With r2SCAN meta-GGA, we obtain for Zr₂MnFe [Fm-3m, #225] an ε′(633 nm) of 1.2 and an imaginary permittivity ε″ at 633 nm of 13. Calculations on Ba2AuSe [Cmcm] with r2SCAN+rVV10 yield an ε′(633 nm) of 4.2 and an imaginary permittivity ε″ at 633 nm of 2.0. Calculations on Nb2NiSe6 [C2/m] with r2SCAN+rVV10 yield an ε′(633 nm) of 10 and an imaginary permittivity ε″ at 633 nm of 11. Calculations on V₂IrSi [Immm, #71] with r2SCAN meta-GGA yield an ε′(633 nm) of 5.1 and an imaginary permittivity ε″ at 633 nm of 25. With r2SCAN meta-GGA, we obtain for Ti₂Rh [Cmcm, #63] an ε′(633 nm) of -5.9 and an imaginary permittivity ε″ at 633 nm of 25. Calculations on La₃Rh₄Al₂ [C2/m, #12] with r2SCAN meta-GGA yield an ε′(633 nm) of 0.76 and an imaginary permittivity ε″ at 633 nm of 20. With r2SCAN meta-GGA, we obtain for Nd₂InGe₂ [P4/mbm, #127] an ε′(633 nm) of 4.2 and an imaginary permittivity ε″ at 633 nm of 25. Calculations on Zr₄RhCu [P4/mmm, #123] with r2SCAN meta-GGA yield an ε′(633 nm) of 1.3 and an imaginary permittivity ε″ at 633 nm of 28.